Calculated properties

Q: What does HSEsol give for cinnabar (mercuric sulfide) (No. 152)?
A: The computed least direct gap is 2.38 eV, the density is 8.09 g/cm³ and the energy above competing phases is 18 meV/atom.
As measured, it has a band gap of 2.1 eV (red HgS) and a density of 8.1 g/cm³ (cinnabar).